Calculated properties

When the reaction CH3CNHCH2* → CH3CNCH2* + H* on Ni-terminated δ-Ni2Si(100) (axes b < a < c) is calculated with rev-vdW-DF2 (remark: this method missed its lab check), the energy barrier for the surface reaction from the adsorbed initial state is 1.31 eV.
When the elementary step CH₃CCH₂* + * → CH₂CCH₂* + H* on Co(0001) is calculated with rev-vdW-DF2 (remark: this method missed its lab check), the energy barrier for the surface reaction from the adsorbed initial state is 0.54 eV.